Simulation summary

third transition state of the Si-Ge cleavage reaction in the aqueous etching of SiGe by HF (modeled with the SiH(SiH₃)₂-GeH₃ cluster), 3 further explicit waters, etchant at 1 mol/L, associative path; at this point: H transfer | B3LYP-D4/C-PCM | Si-Ge distance (bond to the leaving group): 3.766 Å | magnitude of the imaginary frequency: 354 cm-1
intermediate in the aqueous oxidation of the Si-Ge bond of SiH-Ge at a corner of a ten-atom cage cut from silicon and capped with H, as on a (111) face, with Si elsewhere (a cluster model of SiGe) by HO2⁻, 3 further explicit waters, etchant at 1 mol/L, multistep oxidation; at this point: adduct | B3LYP-D4/C-PCM | Si-Ge distance (bond to the leaving group): 2.868 Å | Si-O distance (new bond): 1.797 Å | angle between the new bond and the bond to the leaving group: 175 degrees
third transition state in the aqueous cleavage of the Si-Ge bond of SiH(OH)2-GeH3 (a cluster model of SiGe) by F⁻, 3 further explicit waters, etchant at 1 mol/L, associative path; at this point: H transfer | B3LYP-D4/C-PCM | Si-Ge distance (bond to the leaving group): 4.171 Å | magnitude of the imaginary frequency: 1334 cm-1
the second transition state in the aqueous oxidation of the Si-Ge bond of Si(OSiH3)2(GeH3)-GeH3 (a cluster model of SiGe under its native oxide) by HO2⁻, 3 further explicit waters, etchant at 1 mol/L, multistep oxidation; at this point: Ge-O forms, Si-Ge breaks and O-O breaks | B3LYP-D4/C-PCM | Si-Ge distance (bond to the leaving group): 2.564 Å | magnitude of the imaginary frequency: 334 cm-1
IM2 (aqueous Si–Ge cleavage by HF₂⁻, Si(GeH₃)₃-GeH₃ cluster model of SiGe), 3 further explicit waters, etchant at 1 mol/L, associative path; at this point: with the bond broken and a new group on the center | B3LYP-D4/C-PCM | Si-Ge distance (bond to the leaving group): 3.828 Å | Si-F distance (new bond): 1.680 Å | angle between the new bond and the bond to the leaving group: 176 degrees
Si(GeH₃)₂F-GeH₃ in water, reactant, before attack at the bond written as a dash | B3LYP-D4/C-PCM | Si-Ge distance (bond to the leaving group): 2.396 Å
second transition state in the aqueous oxidation of the Si-Ge bond of SiH(GeH3)F-GeH3 (a cluster model of SiGe) by peracetic acid, 3 further explicit waters, etchant at 1 mol/L, multistep oxidation; at this point: Ge-O forms, Si-Ge breaks, O-O breaks and 2 H transfers | B3LYP-D4/C-PCM | Si-Ge distance (bond to the leaving group): 2.493 Å | magnitude of the imaginary frequency: 493 cm-1
first transition state in the aqueous oxidation of the Si-Ge bond of SiF3-GeH3 (a cluster model of SiGe) by H2O2, 3 further explicit waters, etchant at 1 mol/L, multistep oxidation; at this point: Si-O forms and H transfer | B3LYP-D4/C-PCM | Si-Ge distance (bond to the leaving group): 2.385 Å | magnitude of the imaginary frequency: 376 cm-1 | Si-O distance (forming bond): 1.956 Å | angle between the forming bond and the bond to the leaving group: 90 degrees
the third transition state in the aqueous oxidation of the Si-Ge bond of SiH2(OH)-Ge(GeH3)3 (a cluster model of SiGe) by peracetic acid, 3 further explicit waters, etchant at 1 mol/L, multistep oxidation; at this point: Si-O forms, Ge-O forms, Si-Ge breaks and O-O breaks | B3LYP-D4/C-PCM | Si-Ge distance (bond to the leaving group): 2.511 Å | magnitude of the imaginary frequency: 470 cm-1 | Si-O distance (forming bond): 2.836 Å | angle between the forming bond and the bond to the leaving group: 104 degrees
third intermediate in the aqueous cleavage of the Si-Ge bond of Si(GeH3)2(OH)-GeH3 (a cluster model of SiGe) by HF2⁻, 3 further explicit waters, etchant at 1 mol/L, associative path; at this point: with the bond broken and a new group on the center | B3LYP-D4/C-PCM | Si-Ge distance (bond to the leaving group): 4.521 Å | Si-F distance (new bond): 1.646 Å | angle between the new bond and the bond to the leaving group: 61 degrees
the second transition state in the aqueous cleavage of the Si-Ge bond of SiH2(OH)-Ge(GeH3)3 (a cluster model of SiGe) by HF2⁻, 3 further explicit waters, etchant at 1 mol/L, associative path; at this point: Si-Ge breaks | B3LYP-D4/C-PCM (remark: the vibrations don't confirm a saddle) | Si-Ge distance (bond to the leaving group): 3.068 Å | magnitude of the imaginary frequency: 19 cm-1
the second transition state in the aqueous cleavage of the Si-Ge bond of SiF3-GeH3 (a cluster model of SiGe) by OH⁻, 3 further explicit waters, etchant at 1 mol/L, associative path; at this point: 2 H transfers | B3LYP-D4/C-PCM | Si-Ge distance (bond to the leaving group): 2.390 Å | magnitude of the imaginary frequency: 362 cm-1
first transition state in the aqueous oxidation of the Si-Ge bond of Si(OSiH3)3-GeH3 (a cluster model of SiGe under its native oxide) by peracetic acid, 3 further explicit waters, etchant at 1 mol/L, multistep oxidation; at this point: Si-O forms and H transfer | B3LYP-D4/C-PCM | Si-Ge distance (bond to the leaving group): 2.386 Å | magnitude of the imaginary frequency: 395 cm-1 | Si-O distance (forming bond): 2.161 Å | angle between the forming bond and the bond to the leaving group: 81 degrees
third transition state in the aqueous cleavage of the Si-Ge bond of SiH2(GeH3)-GeH3 (a cluster model of SiGe) by HO2⁻ (keeping its O-O bond), 3 further explicit waters, etchant at 1 mol/L, associative path; at this point: H transfer | B3LYP-D4/C-PCM | Si-Ge distance (bond to the leaving group): 4.586 Å | magnitude of the imaginary frequency: 1296 cm-1
third transition state of the Si-Ge cleavage reaction in the aqueous etching of SiGe by HF (modeled with the SiH₂(OH)-Ge(GeH₃)₃ cluster), 3 further explicit waters, etchant at 1 mol/L, associative path; at this point: H transfer | B3LYP-D4/C-PCM | Si-Ge distance (bond to the leaving group): 4.648 Å | magnitude of the imaginary frequency: 978 cm-1
TS3 for Si–Ge bond cleavage in SiF₃-GeH₃ (SiGe cluster model) by aqueous HF₂⁻, 3 further explicit waters, etchant at 1 mol/L, associative path; at this point: Si-Ge breaks | B3LYP-D4/C-PCM | Si-Ge distance (bond to the leaving group): 3.385 Å | magnitude of the imaginary frequency: 66 cm-1